a-SiO2 (1 OH : 6 Si) with a single Rh interstitial (in the +1 charge state, mean over the most stable site of each cell) was studied in r²SCAN (remark: this method missed its lab check; the glass is a bond-switching model), where its nearest-neighbor distance of Rh equals 2.28 Å.
A strontium substitutional on hafnium complexed with a silicon substitutional on hafnium in ordered Hf0.5Zr0.5O2 in Pc (polar orthorhombic phase, Hf and Zr in alternate (001) planes, charge -1, spin 1/2, about C1 symmetry, nucleus: O with 1 Si at 1.68 Å, 1 Zr at 2.25 Å and 1 Sr at 2.62 Å, 2.07 Å from the atom with the most spin) was studied in r2SCAN on HSE06 geometries (remark: this charge is never the stable one), where its nuclear quadrupole coupling constant of ¹⁷O equals 6.40 MHz and its Voronoi atomic spin population ρ equals 0.348 electrons.
An In atom (with a share of the trapped electrons; neighbours O at 2.08, 2.23, 2.41 and 2.51 Å; nearest metal Ga at 2.69 Å; 1.58 Å from the defect) at an O vacancy holding one H (charge -1; as H on metal; the missing O was bonded to 1 In and 2 Ga; nearest metals Ga at 1.5 Å, In at 1.6 Å, Ga at 2.3 Å, Ga at 3.3 Å and In at 3.4 Å) in amorphous In-Ga oxide (In:Ga = 1:2) was studied in r²SCAN (remark: such values missed their lab check, which had only other elements; a learned potential made the glass; metals trap two of the electrons, and in HSE06 such forms are almost never as stable as charge +1; the sign means little, as η is near 1), where its ¹¹⁵In C_Q equals 320 MHz and its asymmetry parameter η of the electric field gradient tensor equals 0.95.
fluorite PtAl2(110) with a flat, clean surface (surface unit cell of area 148 Å²) was studied in PBEsol with spin–orbit coupling + Boltzmann transport (remark: the same calculation in r2SCAN missed its lab check on pure metals), where its diffuse scattering fraction 1 - p (0 for specular scattering) equals 0.342, its resistivity increase due to surface scattering times film thickness, per surface, for thick films, averaged over the direction of current flow equals 5.29 μΩ cm nm, its thickness-normalized surface resistivity contribution, Δρ·t per surface, thick film, [1-10] current direction equals 3.96 μΩ cm nm, its thickness-normalized surface resistivity contribution, Δρ·t per surface, thick film, [001] current direction equals 6.62 μΩ cm nm, its fraction of drift momentum lost in electron scattering, 1 - p, before relaxation (0 if specular) equals 0.280 and its surface-scattering contribution to the resistivity–thickness product per surface, thick-film limit, for fully diffuse scattering (p = 0) equals 15.44 μΩ cm nm.
A Ga atom (bonded to 4 O; 2.99 Å from the defect) at interstitial H (charge -1; as H on metal; nearest metals Ga at 1.6 Å, Ga at 2.5 Å, Ga at 3.0 Å, Ga at 3.2 Å and Ga at 3.3 Å) in amorphous Ga2O3 was studied in r²SCAN (remark: not checked against measurements; a learned potential made the glass; usually not the lowest form at this charge; includes a lasting rearrangement of the glass; without the cell's charged background, about 0.2 eV higher per unit of positive charge; with the core hole its sign may differ), where its Ga 1s binding energy shift in the initial-state approximation, relative to the Ga mean in the pristine film equals 0.10 eV and its initial-state Ga 1s core-level binding energy shift relative to the same atom in the defect-free structure equals -0.03 eV.
K migration by the vacancy mechanism in NbN in P-6m2 (on Nb's site, paired with a vacancy of Nb) was studied in RPBE on r2SCAN geometries (remark: the same calculation in r2SCAN missed its lab check; a structure wasn't relaxed in its final electronic state), where its extrinsic diffusion activation energy (fixed vacancy concentration) equals 2.11 eV.
The band of the symmetric Si-H stretch of SiH2 bonded to Cl and Si (one mode per cell) at the reacting site after the step SiH2Cl2(g) → SiH2Cl* + Cl* (at two neighbouring top atoms (bare Si and bare Si)) on otherwise H-terminated Si(111) (slab model with a cell area of 1.2 nm²) was studied in r2SCAN+rVV10 (remark: the product may have lower forms), where its avg. bond length (stretching bonds) equals 1.483 Å and its Cartesian force constant of the bonded pair projected onto the bond axis equals 16.8 eV/Å².
Within r²SCAN, interstitial H near the interface of nitrided SiO2 on 4H-SiC(11-20) (1.4 Å into the amorphous SiO2 from interface 1, bonded to 1 N at charge +1, bonded to 1 Si at charge -1) (remark: one site in one model; a metastable level in HSE06; the H stays a proton, with its electrons on the stack's own atoms; the same calculation in HSE06 missed its lab check) is found to have a thermodynamic transition level ε(0/-1) relative to the 4H-SiC valence band maximum of 1.35 eV.
An atomic Si adsorbate on the (0001)-oriented surface of Ru (ruthenium) in P63/mmc ((01-19) vicinal slab, no reconstruction, alternating A/B steps, avg. terrace width 10.5 Å, coverage: 1 Si per 8.1 Å of step, site: fcc at B step (close-packed, triangular microfacet), Si-Ru bonds: 2 edge + 1 terrace) was studied in PBEsol (remark: not checked against measurements; on a coarse k-mesh; may be a saddle), where its energy above the most favorable binding site at the step equals 1.11 eV.
Within HISS + transition-state theory with a kT/h prefactor, GeO2/Ge(001) interface with a nearby oxygen vacancy (2.1 Å into the amorphous GeO2 from interface 1, total charge 0, reaction: Ge-Ge + H2O → Ge-OH + H-Ge) (remark: one path at one site in one model; r2SCAN's zero-point terms may not suit the hybrids; not checked against measurements) is found to have a decadic logarithm of the forward rate constant in 1/s, corrected for zero-point energy, at 125 °C of -10.4, a decadic logarithm of the forward rate constant in 1/s, corrected for zero-point energy, at 400 °C of -0.6, a log10 of the ZPE-corrected reverse rate constant in s⁻¹ at 125 °C of -0.8 and a log10 of the ZPE-corrected reverse rate constant in s⁻¹ at 400 °C of 5.1.
TaCl5 adsorbed on GaN(0001) with OH on 3/4 of the top Ga atoms and H2O on the remaining 1/4 (undissociated, 0.95 molecules/nm²) was studied in r2SCAN+rVV10 (remark: the slab has an unscreened polarization field; the surface is metastable, as it has a lower form; a bond of the surface opens), where its Q_Bader(adsorbate), net equals -0.24 e and its vacuum-level change caused by the adsorbate equals 1.83 eV.
the elementary step CH2NCHCH* + * → CHCHN* + CH2* on Al-terminated Ni2Al3(10-11) was studied in harmonic transition-state theory on RPBE//rev-vdW-DF2, where its log10 of the forward rate coefficient in s⁻¹ at 200 °C equals 0.9, its log10 of the forward rate coefficient in s⁻¹ at 300 °C equals 3.2, its log10 of the forward rate coefficient in s⁻¹ at 400 °C equals 4.8 and its log10(k_rev/s⁻¹) at 300 °C, per site at unit coverages equals -4.8.
Within optB88-vdW//rev-vdW-DF2, the bond-breaking step that turns adsorbed C2H4 into adsorbed CH2CH plus hydrogen adatom on Si/Ti-terminated Ti5Si3(0001) (remark: not checked against measurements; the program warned about an electronic state) is found to have a ΔrE for separately adsorbed species of -0.98 eV.
the MoSi2(10-11) surface reaction SiI2* → SiI* + I* (hexagonal crystal structure, Si-terminated slab) was studied in harmonic transition-state theory on RPBE//rev-vdW-DF2, where its log10 of the reactive sticking coefficient at 300 °C equals 0.0.
Within r2SCAN+rVV10//rev-vdW-DF2, the reaction Al(Me-amd)* → Al* + Me-amd* on Al-terminated NiAl(100) (Me-amd: N,N'-dimethylacetamidinate) (remark: the same calculation in rev-vdW-DF2 missed its lab check) is found to have a forward barrier Ea,fwd, referenced to the adsorbed reactant of 0.90 eV.
Osmium diffusing interstitially in IrO2 (iridium oxide) in P42/mnm was studied in r²SCAN (remark: a structure wasn't relaxed in its final electronic state), where its q_Bader(Os) at the transition state equals 1.38 e, its Os magnetic moment at the saddle point equals 0 Bohr magnetons, its transition-state relaxation volume equals 14.4 Å^3, its minimum Os-O distance at the transition state equals 1.99 Å and its minimum Os-Ir distance at the transition state equals 2.46 Å.